Formula; Space group; Case; Theory; Remark; Result
monoclinic gallium(III) oxide; -; nearest-neighbor V_O–Ti_Ga pair, Ga site: 6-fold O coordination, mean distance 2.00 Å, O site: 3-fold Ga coordination, mean distance 1.87 Å, net moment 0 μB (q = +1) and 1 μB (q = 0); DD-r²SCAN + one-dimensional multiphonon theory with HSE06 coupling; "the pair isn't bound at some charges; from an extrapolated curve; such values missed their lab check badly, and real capture can be far faster"; direct multiphonon-emission cross section for conduction-band electron capture at 300 K, q = +1 1.3e-14 cm²
YAl3N4; Cm; point defect Cd_Y, atomically ordered alloy; DD-RSH-CAM; this method missed its lab check on levels; spectral width of the emission at T = 300 K (e⁻ capture, initial q = 0) 0.53 eV
HfO2(001) (monoclinic, aminated, 3.8 bridging NH2 + 3.8 bridging OH per nm²); -; "F atom (bonded to B; accepting an H bond from N, accepting an H bond from O) of intact adsorbed BF3, θ = 0.95 nm⁻²"; r²SCAN ΔSCF on r²SCAN+rVV10 geometries; "its lab check passed, but had no case like this; the surface is metastable, as it has a lower form"; F 1s binding energy (referenced to the vacuum level of the adsorbate-free surface, calibrated to one measured line) 690.68 eV
GaAlAs2 (P-4m2) with Mg on 12.5% of the Al sites (1.4×10²¹ cm⁻³); -; ordered alloy, periodic array of neutral dopants, at the undoped r2SCAN lattice, no spin-orbit coupling; TASK on r²SCAN geometries; not checked against measurements; "energy of the Γ valley above the CBM (undoped) 0.159 eV; doping-induced change in the conduction valley offset EΓ − Ec -0.026 eV; energy of the conduction valley at 0.94 along Γ→M above the CBM, undoped host 0.352 eV; Δ(E_valley − E_CBM) on doping for the conduction valley at fraction 0.94 from Γ toward M 0.015 eV"
GaEt3 adsorbed on bare rutile SnO2(110); -; coverage 0.78 per nm², intact; r²SCAN+rVV10; "partly dissociated, with a bond stretched by over 18%; the gap nearly closes, so it's sensitive to the cell and method; at best metastable, as a reacted form is lower in r2SCAN+rVV10"; "Bader net charge on the adsorbed molecule or its fragments 0.79 e; shift in the local vacuum level above the surface upon adsorption -1.93 eV; adsorbate magnetic moment, Hirshfeld spin analysis, magnitude 0.96 μB"
α-cristobalite SiO2(101) with a single-silanol surface concentration of 4.9 × 10¹⁴ cm⁻²; -; "reaction Zn-O-H* + Sn(NMe2)4 → Zn-O-Sn(NMe2)3* + HNMe2 (next cycle's ligand exchange; following O-H* + ZnMe2 → O-ZnMe* + CH4 and then O-ZnMe* + H2O → O-Zn(OH)* + CH4; the grafted Zn is bonded to one O and one OH of the surface), calculated in a cell of 1.63 square nanometers"; transition-state theory on HSE06-D3(BJ)//r²SCAN+rVV10; "r2SCAN+rVV10 missed its lab check on barriers; the barrier may be largely the molecule's release from another site; the products lie above the transition state"; "base-10 logarithm of the forward reaction rate constant (s⁻¹) from the adsorbed complex at 100 °C 7.6; base-10 logarithm of the forward reaction rate constant (s⁻¹) from the adsorbed complex at 200 °C 8.6; base-10 logarithm of the forward reaction rate constant (s⁻¹) from the adsorbed complex at 300 °C 9.2; base-10 logarithm of the forward reaction rate constant (s⁻¹) from the adsorbed complex at 400 °C 9.7"
CH2N(CH)CH2CH2N* → CHN(CH)CH2CH2N* + H* on Co/Si-terminated CoSi2(110); -; -; rev-vdW-DF2; not checked against measurements; energy of reaction with all species adsorbed separately 0.00 eV
bare (111)-oriented platinum surface; -; "Si atom (in C5H16NSi2; bonded to N and 2 C, and to Pt of the surface) of reacted SiMe3(NHSiMe3) (split into C5H16NSi2 (on Pt) and CH3 (on Pt)), θ = 0.94 nm⁻²"; PBEsol ΔSCF on r²SCAN+rVV10 geometries; "its lab check passed, but had no case like this; other products may be lower"; Si 2p3/2 binding energy (referenced to the Fermi level, calibrated to one measured line) 100.07 eV
aqueous conversion of [Ba(C5H7O2)(H2O)7]⁺ (distorted capped square antiprismatic, singlet, ligand bound by 2 carbonyl O) to [Ba(C5H7O2)(H2O)5]⁺ (pentagonal bipyramidal, singlet, ligand bound by 2 carbonyl O); -; "balanced by liquid water; ligand, in any protonation state: acetylacetonate"; ωB97M-V/SMD//B3LYP-D4 with no outer waters; not checked against measurements; Gibbs energy change under standard-state conditions at 25 °C -5.5 kJ mol⁻¹
α-PdCl2(110); -; reaction Pd(NMe2)* + Cl* + HNMe2(g) → Pd(NMe2)2* + HCl(g) at a top Pd atom (originally bonded to 4 Cl), 1.55 nm² cell; r²SCAN+rVV10; not checked against measurements; ΔE_uptake of the ligand 0.24 eV
intermediate in the aqueous cleavage of the Si-O bond of Si(OSiH3)2(SiH3)-OSiH3 (a cluster model of silicon's native oxide) by H3PO4; -; "3 further explicit waters, etchant at 1 mol/L, associative path; at this point: adduct"; ωB97M-V/SMD//B3LYP-D4; -; "Wiberg bond order between the central Si and the leaving O 0.66; central Si atomic charge (IAO) 1.47 e; IAO-derived partial atomic charge on the O being displaced -0.98 e"
SiH3N(CH3)2(ads) → N(CH3)2(ads) + SiH3(ads) on the Si-terminated (10-12) surface of TaSi2 at a CH3O precoverage of 7.9 nm⁻²; -; 1.53 nm² of surface per periodic cell; harmonic transition-state theory on RPBE//rev-vdW-DF2; "the surface itself rearranges; the layer rearranges into a lower form than its reference; an adsorbed state may be short-lived; it may split as it lands; the layer has a lower arrangement that the search missed; counts from the reactant's rearranged layer; the top may be too high, as its layer is in a higher form than the reactant's; the search may have missed a lower arrangement of the layer; may include a further rebuilding of the surface; only an estimate, as no saddle converged; may be too fast, as any rise to the separated fragments isn't counted; the reactant is unbound in this method, so this means little"; "log10 of the rate constant of the forward reaction in s⁻¹ at 200 °C -21.7; log10 of the rate constant of the forward reaction in s⁻¹ at 300 °C -16.3; log10 of the rate constant of the forward reaction in s⁻¹ at 400 °C -12.5"
zinc orthostannate; P4_122; point defect Ag_i; HSE; "a lower state may be missing; less sure for a partly filled d or f shell; a charge may not be stable; the host's gap may be too narrow; this method missed its lab check"; "(+/2+) level relative to the valence band maximum 0.87 eV; (+/2+) level's depth below the conduction band minimum 2.44 eV"
amorphous ternary oxide containing gallium and zinc in a mole ratio of 1 to 2; -; "Ga atom (neighbours O at 1.83, 1.84 and 1.90 Å; H at 1.65 Å; nearest metal Ga at 3.04 Å; 1.65 Å from the defect) at an O vacancy holding one H (charge 0; as H on metal; the missing O was bonded to 1 Ga and 3 Zn; nearest metals Zn at 1.7 Å, Zn at 2.0 Å, Zn at 2.1 Å, Ga at 2.2 Å and Zn at 3.3 Å)"; HSE06 on r²SCAN geometries; "a learned potential made the glass; this form is never the stable one in HSE06"; "s-orbital spin population in the atom's PAW sphere 0.031 electrons; p contribution to the atom's net spin in its projector augmented-wave (PAW) sphere 0.045 electrons; d spin density integrated over the atom's PAW sphere 0.008 electrons"
gaseous Se(NEtMe)2; -; name: bis(ethylmethylamido)selenium; G0W0@ωB97X-D3(BJ)//ωB97X-D3(BJ); not checked against measurements; "EB of occupied level 18 (numbered from the HOMO, degenerate levels grouped) 21.0 eV; EB of occupied level 19 (numbered from the HOMO, degenerate levels grouped) 21.7 eV; EB of occupied level 20 (numbered from the HOMO, degenerate levels grouped) 22.6 eV; EB of occupied level 21 (numbered from the HOMO, degenerate levels grouped) 24.0 eV; EB of occupied level 22 (numbered from the HOMO, degenerate levels grouped) 27.6 eV; EB of occupied level 23 (numbered from the HOMO, degenerate levels grouped) 28.3 eV"
Ru(0001), with a quarter layer of O in hcp hollows (2×2); -; "N atom (in C8H20N2Si; bonded to H, C and Si, and to Ru of the surface) of reacted SiH2(NHtBu)2 (split into C8H20N2Si (on O and Ru) and 2 × H (on Ru)), coverage 0.57 per nm²"; r²SCAN ΔSCF on r²SCAN+rVV10 geometries; "not checked against measurements; other products may be lower"; "core-level N 1s binding-energy shift (relative to N bonded to H, C and Si in gaseous SiH2(NHtBu)2, after adding the adsorbate-free surface's work function) -0.06 eV; initial-state part of the N 1s shift (relative to N bonded to H, C and Si in gaseous SiH2(NHtBu)2, after adding the adsorbate-free surface's work function) 2.60 eV; final-state (screening) part of the N 1s shift (relative to N bonded to H, C and Si in gaseous SiH2(NHtBu)2, after adding the adsorbate-free surface's work function) -2.66 eV"
amorphous Ga-Zn oxide (Ga:Zn = 1:5); -; "Zn atom (bonded to 4 O; 3.06 Å from the defect) at interstitial H (charge -1; as a hydroxyl; nearest metals Zn at 2.5 Å, Zn at 2.6 Å, Zn at 2.7 Å, Zn at 2.8 Å and Zn at 2.9 Å)"; HSE06 on r²SCAN geometries; "such values missed their lab check; a learned potential made the glass; metals trap two of the electrons, and in HSE06 such forms are almost never as stable as charge +1; includes a lasting rearrangement of the glass"; ⁶⁷Zn quadrupolar coupling constant C_Q 33.2 MHz
As dangling bond (back-bonded to two Ga) near the Al2O3/As-terminated GaAs(001) interface; -; 0.7 Å into the GaAs from interface 1, the upper As-terminated (001) face of GaAs against Al2O3, total charge 0, reaction: among the atoms of As• + NH3, a step that breaks As-As, Al-N and N-H and forms As-N, As-H and Al-N; r²SCAN+rVV10; "one path at one site in one model; not checked against measurements"; "ΔEIS vs. DB⁰ + NH3(g) -0.83 eV; formation energy of the final state from the neutral dangling bond and gas-phase NH3 -0.07 eV"
gaseous Ru(OAc)2; -; name: bis(acetato)ruthenium; G0W0@ωB97X-D3(BJ)//ωB97X-D3(BJ); not checked against measurements; "EB of occupied level 19 (numbered from the HOMO, degenerate levels grouped) 30.2 eV; EB of occupied level 20 (numbered from the HOMO, degenerate levels grouped) 33.4 eV"
a single Co adatom on bare wurtzite ZnO(10-10); -; unreacted with the surface; HSE06+D3(BJ)//r²SCAN+rVV10; the same calculation in r2SCAN+rVV10 missed its lab check; adatom binding energy Eb, free-atom reference (positive = bound) 2.02 eV
reaction MoCp2Cl2(g) + 5/7 (CH3)3CNH2(g) → Mo(s) + 16/7 CpH(g) + 5/7 CH3CN(g) + 2 HCl(g); -; -; RPBE//rev-vdW-DF2; this method missed its lab check, putting depositions too far uphill; "electronic energy of reaction 2.41 eV; ΔrG at 200 °C, pi = 1 bar for every gas -0.51 eV; ΔrG at 300 °C, pi = 1 bar for every gas -1.03 eV; ΔrG at 400 °C, pi = 1 bar for every gas -1.54 eV"
bare Ge(111), with adatoms and rest atoms (2×2); -; etch step Cl2(g) → 2 Cl (each on 1 Ge) (Cl2 breaking its Cl-Cl bond), 1.66 nm² cell; r²SCAN+rVV10; its k-points omit Γ, so the gap may be too wide; "E_HOMO − E_vac of the slab before reaction -4.79 eV; slab LUMO energy vs. vacuum before the reaction step -4.20 eV"
the reaction SiCl4* → SiCl3* + Cl* on Ni-terminated δ-Ni2Si(100) (axes b < a < c) precovered with 3.8 SiCl per nm²; -; 1.05 nm² cell; harmonic transition-state theory on RPBE//rev-vdW-DF2; the saddle is mainly another motion than the bond's breaking; log10 of the site-normalized backward rate constant in s⁻¹ at unit coverages, 300 °C -0.4
the aqueous cleavage of the Si-O bond of Si(OSiH3)F2-OSiH3 (a cluster model of SiO2) by OH⁻; -; 6 further explicit waters, etchant at 1 mol/L, associative path; LC-ωPBE-D3(BJ)/SMD//B3LYP-D4; "this method missed its lab check; the change with temperature is unreliable"; log10 of the per-bond transition state theory rate in s⁻¹ at 80 °C in 1 M etchant 3.0
clean Si(111)-(2×2) with adatoms; -; "reaction GeH3Cl(g) → GeH3* + Cl* (dissociative adsorption; GeH3 goes to the Si rest atom and Cl to the Si adatom) at an adatom and the nearest rest atom (bare Si and bare Si), cell cross-section 1.54 nm² parallel to the surface"; r²SCAN+rVV10; -; "d(Ge-Si) of the new bond, product 2.38 Å; d(Cl-Si) of the new bond, product 2.07 Å"
amorphous In-Ga-Zn-O (In:Ga:Zn = 1:1:4); -; "Zn atom (bonded to 3 O; to 4 O without the defect; 2.06 Å from the defect) at an O vacancy (charge 0; the missing O was bonded to 3 Zn; nearest metals Zn at 1.6 Å, Zn at 1.7 Å, Zn at 2.1 Å, Zn at 3.0 Å and Zn at 3.0 Å)"; r²SCAN; "such values missed their lab check; a learned potential made the glass"; "⁶⁷Zn quadrupolar coupling constant C_Q -32.7 MHz; quadrupolar asymmetry parameter ηQ 0.72"
GaF3(01-12) slab at its fivefold-coordinated site; -; reaction Ga(NH2)* + F* + NH3(g) → Ga(NH2)2* + HF(g) at a top Ga atom (originally bonded to 5 F), simulation cell with a 2.01 nm² cross-section parallel to the surface; HSE06-D3(BJ)//r²SCAN+rVV10; "not checked against measurements; a state may be metastable"; ΔE_uptake of the ligand 0.10 eV
freestanding ZrO2 membrane with (101) faces and 6 cation layers, derived from the tetragonal P42/nmc polymorph; -; indexed on a 3.6 × 3.6 × 5.2 Å cell, 2 H2O adsorbed on each face, 2 Al substituting for Zr and 1 O vacancy per 45 Å² cell, dopants in the central layers; r²SCAN on r²SCAN+rVV10 geometries; "not checked against measurements; the doped film is only metastable"; solution energy relative to corundum and monoclinic ZrO2 1.214 eV per Al
aqueous conversion of [Cu(C10H8N2)(H2O)2]⁺ (distorted tetrahedral, singlet, ligand bound by 2 ring N) to [Cu(C10H8N2)(H2O)]⁺ (trigonal planar, singlet, ligand bound by 2 ring N); -; "balanced by liquid water; ligand, in any protonation state: 2,2′-bipyridine"; PBE0-D3(BJ)/SMD//B3LYP-D4 with no outer waters; not checked against measurements; Gibbs energy change under standard-state conditions at 25 °C -5.6 kJ mol⁻¹
InAlP2; P-4m2; point defect B_Al; HSE; -; single stable charge state of the dopant 0.00 e
bare (110)-oriented tungsten surface; -; "Cl atom (bonded to Si, and to W of the surface; one of 2 alike) of intact adsorbed Si(nPr)Cl3, θ = 0.88 nm⁻²"; RPBE ΔSCF on r²SCAN+rVV10 geometries; "its lab check passed, but had no case like this; at best metastable, as a reacted form is lower"; Cl 2p3/2 binding energy (referenced to the Fermi level, calibrated to one measured line) 200.44 eV
C_Si near the 4H-SiC(11-20)/SiO2 interface; -; 2.0 Å deep in the a-SiO2 layer measured from interface 2, bonded to 1 C and 3 O; TASK; "one site in one model; not converged with the cell's size; the same calculation in HSE06 missed its lab check"; thermodynamic transition level ε(0/-2) relative to the 4H-SiC valence band maximum 2.77 eV